Calculated properties

Within r2SCAN with HSE06 band edges, Sr-site Ir (Ir(Sr)) in cubic STO (at the chemical-potential limit giving the lowest formation energy, Δμ(Ir) = 0 eV, Δμ(Sr) = -5.83 eV (elemental references)) (remark: not checked against measurements) is found to have a formation energy in the +4 charge state with the Fermi level at the valence band maximum of -2.98 eV, a formation energy in the +3 charge state with the Fermi level at the valence band maximum of -2.32 eV, a formation energy in the +2 charge state with the Fermi level at the valence band maximum of -0.96 eV, a formation energy in the +1 charge state with the Fermi level at the valence band maximum of 0.55 eV, a formation energy in the 0 charge state with the Fermi level at the valence band maximum of 3.20 eV and a formation energy in the -1 charge state with the Fermi level at the valence band maximum of 5.50 eV.
Within r2SCAN with HSE06 band edges, Mo at an interstitial site (Mo(i)) in rhombohedral BTO (best-case growth conditions for incorporation, μ_Mo = 0 eV with the elemental standard state as zero) (remark: a lower state may be missing; not checked against measurements) is found to have a formation energy in the +2 charge state with the Fermi level at the valence band maximum of 0.36 eV, a formation energy in the +1 charge state with the Fermi level at the valence band maximum of 3.34 eV and a formation energy in the 0 charge state with the Fermi level at the valence band maximum of 7.07 eV.
Within r2SCAN with HSE06 band edges, Zn-site Al (Al(Zn)) in Zn4SeS3 [P-43m] (ordered alloy, under the most favorable growth conditions for the defect, Δμ_Al = -0.28 eV and Δμ_Zn = 0 eV relative to the elemental phases) (remark: not checked against measurements) is found to have a formation energy in the +1 charge state with the Fermi level at the valence band maximum of -1.79 eV, a formation energy in the -1 charge state with the Fermi level at the valence band maximum of 4.52 eV and a defect formation energy at mid-gap of -0.28 eV.
Mo-site Ir (Ir(Mo)) in 2H-molybdenum diselenide (at the chemical-potential limit giving the lowest formation energy, Δμ(Ir) = -0.94 eV, Δμ(Mo) = -1.97 eV (elemental references)) was studied in r2SCAN+rVV10 with HSE06 band edges (remark: a lower state may be missing; not checked against measurements), where its formation energy in the 0 charge state with the Fermi level at the valence band maximum equals 2.38 eV, its formation energy in the -1 charge state with the Fermi level at the valence band maximum equals 3.48 eV and its defect formation energy at mid-gap equals 2.38 eV.
Within r2SCAN+rVV10 with HSE06 band edges, Nb on In's site in In3AlAs4 [P-43m] (an ordered alloy, in the growth that favours it most, with chemical potentials relative to the elements of -0.91 eV for Nb and 0 eV for In) (remark: not checked against measurements) is found to have a formation energy in the +2 charge state with the Fermi level at the valence band maximum of 1.59 eV, a formation energy in the +1 charge state with the Fermi level at the valence band maximum of 1.74 eV, a formation energy in the 0 charge state with the Fermi level at the valence band maximum of 2.35 eV, a formation energy in the -1 charge state with the Fermi level at the valence band maximum of 4.20 eV and a defect formation energy at mid-gap of 2.26 eV.
Within r2SCAN with HSE06 band edges, interstitial Ta in Al7BN8 [Cm] (an ordered alloy, in the growth that favours it most, with chemical potentials relative to the elements of -0.86 eV for Ta) (remark: a lower state may be missing; the host itself is unstable; the chemical potentials are unsure; an unsure finite-size correction; not checked against measurements) is found to have a formation energy in the +4 charge state with the Fermi level at the valence band maximum of -3.97 eV.
Within r2SCAN+rVV10 with HSE06 band edges, Nb on Al's site in Al4Sb3As [P-43m] (an ordered alloy, in the growth that favours it most, with chemical potentials relative to the elements of -0.81 eV for Nb and -0.37 eV for Al) (remark: not checked against measurements) is found to have a formation energy in the +2 charge state with the Fermi level at the valence band maximum of 2.25 eV, a formation energy in the +1 charge state with the Fermi level at the valence band maximum of 2.21 eV, a formation energy in the 0 charge state with the Fermi level at the valence band maximum of 2.54 eV, a formation energy in the -1 charge state with the Fermi level at the valence band maximum of 4.02 eV and a defect formation energy at mid-gap of 2.54 eV.
Mg-site Sb (Sb(Mg)) in magnesium aluminate spinel (at the chemical-potential limit giving the lowest formation energy, Δμ(Sb) = 0 eV, Δμ(Mg) = -3.83 eV (elemental references)) was studied in r2SCAN with HSE06 band edges (remark: not checked against measurements), where its formation energy in the +2 charge state with the Fermi level at the valence band maximum equals -3.41 eV, its formation energy in the +1 charge state with the Fermi level at the valence band maximum equals -0.62 eV, its formation energy in the 0 charge state with the Fermi level at the valence band maximum equals 4.91 eV, its formation energy in the -1 charge state with the Fermi level at the valence band maximum equals 11.27 eV and its defect formation energy at mid-gap equals 2.97 eV.
Ga-site vanadium in Ga3AlP4 [P-43m] (ordered alloy, under the most favorable growth conditions for the defect, Δμ_V = -1.02 eV and Δμ_Ga = -0.22 eV relative to the elemental phases) was studied in r2SCAN with HSE06 band edges (remark: the defect may not keep this charge in a larger cell; not checked against measurements), where its formation energy in the +2 charge state with the Fermi level at the valence band maximum equals 1.71 eV.
Interstitial Cr in In4AsP3 [P-43m] (an ordered alloy, in the growth that favours it most, with chemical potentials relative to the elements of -0.47 eV for Cr) was studied in r2SCAN+rVV10 with HSE06 band edges (remark: a lower state may be missing; the defect may not keep this charge in a larger cell; an unsure finite-size correction; not checked against measurements), where its formation energy in the +3 charge state with the Fermi level at the valence band maximum equals 1.19 eV.
Within r2SCAN with HSE06 band edges, Ta-site Nb (Nb(Ta)) in LiNbO3-type lithium tantalate (at the chemical-potential limit giving the lowest formation energy, Δμ(Nb) = -7.72 eV, Δμ(Ta) = -8.46 eV (elemental references)) (remark: the defect may not keep this charge in a larger cell; not checked against measurements) is found to have a formation energy in the -2 charge state with the Fermi level at the valence band maximum of 10.91 eV.
Within r2SCAN with HSE06 band edges, Zn-site Ag (Ag(Zn)) in MgZn7Se8 [F-43m] (ordered alloy, Wyckoff 4b, NN: 4 Se, d_avg = 2.47 Å, growth limit of lowest defect formation energy, Δμ(Ag) = -0.18 eV, Δμ(Zn) = -1.66 eV vs. elements) (remark: not checked against measurements) is found to have a formation energy in the -1 charge state with the Fermi level at the valence band maximum of 1.55 eV and a defect formation energy at mid-gap of 0.30 eV.
Within r2SCAN+rVV10 with HSE06 band edges, Br on Se's site in GeAsSe [Pnna] (with chemical potentials relative to the elements of 0 eV for Br and 0 eV for Se) (remark: the defect may not keep this charge in a larger cell; not checked against measurements) is found to have a formation energy in the -2 charge state with the Fermi level at the valence band maximum of 5.12 eV.
Zr-site Cu (Cu(Zr)) in monoclinic zirconium dioxide (at the chemical-potential limit giving the lowest formation energy, Δμ(Cu) = -0.47 eV, Δμ(Zr) = -9.04 eV (elemental references)) was studied in r2SCAN with HSE06 band edges (remark: not checked against measurements), where its formation energy in the 0 charge state with the Fermi level at the valence band maximum equals 3.59 eV.
Nb on B's site in cubic BAs [F-43m] (in the growth that favours it most, with chemical potentials relative to the elements of -1.86 eV for Nb and -0.24 eV for B) was studied in r2SCAN with HSE06 band edges (remark: not checked against measurements), where its formation energy in the +2 charge state with the Fermi level at the valence band maximum equals 5.48 eV, its formation energy in the +1 charge state with the Fermi level at the valence band maximum equals 5.55 eV, its formation energy in the 0 charge state with the Fermi level at the valence band maximum equals 6.26 eV, its formation energy in the -1 charge state with the Fermi level at the valence band maximum equals 7.48 eV, its formation energy in the -2 charge state with the Fermi level at the valence band maximum equals 9.27 eV and its defect formation energy at mid-gap equals 6.26 eV.
Al-site Cr (Cr(Al)) in luzonite Ga3AlAs4 [P-43m] (ordered alloy, under the most favorable growth conditions for the defect, Δμ_Cr = -0.75 eV and Δμ_Al = -1.21 eV relative to the elemental phases) was studied in r2SCAN with HSE06 band edges (remark: not checked against measurements), where its formation energy in the +1 charge state with the Fermi level at the valence band maximum equals 0.99 eV, its formation energy in the 0 charge state with the Fermi level at the valence band maximum equals 1.41 eV, its formation energy in the -1 charge state with the Fermi level at the valence band maximum equals 2.37 eV, its formation energy in the -2 charge state with the Fermi level at the valence band maximum equals 3.95 eV and its defect formation energy at mid-gap equals 1.41 eV.